Task: estimate the HSE03 result for indium tantalate (#12) (on the lattice of InVO4).
Answer: computed lowest direct bandgap 5.287 eV